Computed values

formula & space group & case & method & result \\
\hline
Ca$_{4}$O$_{4}$Br$_{3}$Cl & Cm & - & r2SCAN+D3(BJ) & formation energy per atom -2.37 eV per atom \\
CoTiGe$_{2}$Si$_{2}$ & R3m & - & SevenNet-l3i5 (machine-learned potential) & elastic stiffness constant C$_{44}$ 53.30 GPa; Hill-averaged Poisson ratio 0.367; v$_{L}$ (polycrystal) 5.229 km/s; transverse acoustic velocity v$_{T}$ in polycrystalline form 2.398 km/s; Debye temperature Θ$_{D}$ from the average sound velocity 320.0 K \\
ordered Cd$_{0.2}$Zn$_{0.8}$Te & P3m1 & - & DFT (r2SCAN) & effective mass of electrons 0.11 m_e \\
Fe$_{2}$LaGe$_{2}$ & I4/mmm & uniaxial [100] strain of +0.8% & DFT (PBEsol) & density of states within about 0.2 eV of the Fermi energy 0.818 states/eV per atom; energy relative to the unstrained structure 0.415 meV atom⁻¹; σ (uniaxial, tension positive) 1.181 GPa \\
YLiOS & P4/nmm & - & PET-MAD-S 1.6+D3(BJ) (machine-learned potential) & average volume per atom 15.4 Å^3/atom \\
Mg2CdHgS2Se2 & Pmm2 & - & hybrid DFT (HSE06) & mean separation ⟨d⟩ between magnesium and its 4 closest neighbors 2.519 Å \\
HfSiO4 & I41/amd & +1.5% shear strain between [110] and [001] & DFT (r2SCAN) & average nearest-neighbour interatomic distance 1.702 Å; min. O–1NN distance 1.621 Å; maximum distance from O to its first-shell neighbors 1.626 Å \\
SrLiP & P6$_{3}$/mmc & - & MACE-MPA-0 (machine-learned potential) & formation energy per atom -0.98 eV per atom \\